* Bi2MoO6 (I-42m, no. 121): DFT-r2SCAN abs(C_Q) for Mo 3.24 MHz, Mo NQR frequency ν_NQR (highest line) 0.973 MHz
* BiGe3Pd4Sr2 (P-4m2, no. 115): DFT-r2SCAN abs(C_Q) for Bi 493 MHz, Bi NQR frequency ν_NQR (highest line) 82.1 MHz
* C14H16BrNO4 (P2_1, no. 4): r²SCAN+rVV10 abs(C_Q) for Br 547 MHz, Br NQR frequency ν_NQR (highest line) 274 MHz
* Cu2ScSi2 (I4/mmm, no. 139): DFT-r2SCAN abs(C_Q) for Cu 3.72 MHz, Cu NQR frequency ν_NQR (highest line) 1.86 MHz, zz component of the Si electric-field-gradient tensor in its principal axis system 0.28 ×10²¹ V/m², η_Q(Si) 0.00
* BaIr2In2 (I4/mmm): DFT-r2SCAN abs(C_Q) for In 16.7 MHz, In NQR frequency ν_NQR (highest line) 2.78 MHz
* LaPdSb2 (P4/nmm, no. 129): r²SCAN+rVV10 abs(C_Q) for Pd 47.3 MHz, Pd NQR frequency ν_NQR (highest line) 14.2 MHz
* SrNb3S6 (P63/mcm): DFT-r2SCAN abs(C_Q) for S 4.08 MHz, S NQR frequency ν_NQR (highest line) 2.06 MHz
* Ba2CuGa3Al4 (P-4m2): DFT-r2SCAN abs(C_Q) for Cu 12.1 MHz, Cu NQR frequency ν_NQR (highest line) 6.05 MHz